DFT results

compound	symmetry	case	experiment	functional	result
TlGe3SbTe5	Cm	-	-	r2SCAN+rVV10	calculated density 6.62 g/cm3; E_compound − E_competing phases 41 meV atom⁻¹; cohesive energy (E_coh) 3.08 eV/atom
Ti2CrLiN4	Imma	-	-	r2SCAN	calculated density 4.81 g/cm3; E_compound − E_competing phases 39 meV atom⁻¹; cohesive energy (E_coh) 5.59 eV/atom; density of states at the Fermi level 0.04 per eV per atom
Mo12Gd7LaO48	Cm	-	-	r2SCAN	calculated density 4.40 g/cm3; E_compound − E_competing phases 12 meV atom⁻¹; cohesive energy (E_coh) 6.16 eV/atom
ScY3O	Pm-3m	-	-	r2SCAN+rVV10	calculated density 4.69 g/cm3; E_compound − E_competing phases 87 meV atom⁻¹; cohesive energy (E_coh) 5.24 eV/atom; density of states at the Fermi level 0.87 per eV per atom
Rh	-	nonmagnetic calculation	Rh (Fm-3m): cohesive energy 133 kcal/mol (298 K); Rh (fcc, Fm-3m): density 12.4 g/cm³ (293 K)	r2SCAN+rVV10	calculated density 12.58 g/cm3; cohesive energy (E_coh) 5.82 eV/atom; density of states at the Fermi level 1.221 per eV per atom
ZnCdSe2	R3m	-	-	r2SCAN+rVV10	calculated density 5.51 g/cm3; E_compound − E_competing phases 27 meV atom⁻¹; cohesive energy (E_coh) 2.85 eV/atom
Mo4Y4O11	Pbam	-	-	r2SCAN	calculated density 6.36 g/cm3; E_compound − E_competing phases -43 meV atom⁻¹; cohesive energy (E_coh) 6.65 eV/atom
Tl2Ni3F8	C2/m	-	-	r2SCAN+U	calculated density 5.89 g/cm3; E_compound − E_competing phases 33 meV atom⁻¹
Co3MnGe2	P-3m1	-	-	r2SCAN	calculated density 8.90 g/cm3; E_compound − E_competing phases 30 meV atom⁻¹; cohesive energy (E_coh) 4.37 eV/atom; density of states at the Fermi level 0.28 per eV per atom
Sr10O25P6	P3	-	-	r2SCAN	calculated density 4.06 g/cm3; E_compound − E_competing phases 14 meV atom⁻¹; cohesive energy (E_coh) 5.80 eV/atom
Se12BrF71	P1	-	-	optB86b-vdW	calculated density 3.25 g/cm3; E_compound − E_competing phases 14 meV atom⁻¹
SbTe	P-3m1	-	-	r2SCAN+rVV10	calculated density 6.39 g/cm3; E_compound − E_competing phases 2 meV atom⁻¹; cohesive energy (E_coh) 2.76 eV/atom; density of states at the Fermi level 0.02 per eV per atom
Zr3Ho4O12	P-1	-	-	r2SCAN	calculated density 7.52 g/cm3; E_compound − E_competing phases -33 meV atom⁻¹
Al35NbN36	P3m1	-	-	r2SCAN	calculated density 3.38 g/cm3; E_compound − E_competing phases 50 meV atom⁻¹; cohesive energy (E_coh) 5.80 eV/atom
Cu2Cd2In	P-3m1	-	-	r2SCAN	calculated density 8.48 g/cm3; E_compound − E_competing phases 22 meV atom⁻¹; cohesive energy (E_coh) 2.48 eV/atom; density of states at the Fermi level 0.24 per eV per atom
ZnHfN2	P3m1	-	-	r2SCAN+rVV10	calculated density 9.44 g/cm3; E_compound − E_competing phases -66 meV atom⁻¹; cohesive energy (E_coh) 5.72 eV/atom
NaZr3Te6	P-31m	-	-	r2SCAN+rVV10	calculated density 5.56 g/cm3; E_compound − E_competing phases -1 meV atom⁻¹; cohesive energy (E_coh) 4.50 eV/atom; density of states at the Fermi level 0.38 per eV per atom
Chevrel-phase Mo6LaS8	-	-	-	r2SCAN	calculated density 5.71 g/cm3; E_compound − E_competing phases -62 meV atom⁻¹; cohesive energy (E_coh) 5.21 eV/atom; density of states at the Fermi level 0.46 per eV per atom
ZnErAsO	P4/nmm	-	-	r2SCAN+rVV10	calculated density 8.13 g/cm3; E_compound − E_competing phases -31 meV atom⁻¹
Ti2Ge	I4/mcm	-	-	r2SCAN	calculated density 5.77 g/cm3; cohesive energy (E_coh) 5.03 eV/atom; density of states at the Fermi level 0.434 per eV per atom
Na2AgAs2	C2/m	-	-	r2SCAN	calculated density 4.60 g/cm3; E_compound − E_competing phases 30 meV atom⁻¹; cohesive energy (E_coh) 2.54 eV/atom; density of states at the Fermi level 0.29 per eV per atom
NiFeSb4	P2_1/c	-	Fe0.5Ni0.5Sb2 (alloy, loellingite, Pnnm): density 8.12 g/cm³	r2SCAN	calculated density 7.97 g/cm3; E_compound − E_competing phases 52 meV atom⁻¹; cohesive energy (E_coh) 3.30 eV/atom; density of states at the Fermi level 0.24 per eV per atom
Bi4Pt4Ba3	C2/m	-	-	r2SCAN	calculated density 10.39 g/cm3; E_compound − E_competing phases 24 meV atom⁻¹; cohesive energy (E_coh) 4.23 eV/atom; density of states at the Fermi level 0.50 per eV per atom
anglesite (PbSO4)	-	-	density 6.3 g/cm³, cohesive energy 2390.4 kJ/mol, or 4.1291 eV per atom (298.15 K, atomisation enthalpy at 298 K)	r2SCAN	calculated density 6.30 g/cm3; E_compound − E_competing phases -112 meV atom⁻¹; cohesive energy (E_coh) 4.44 eV/atom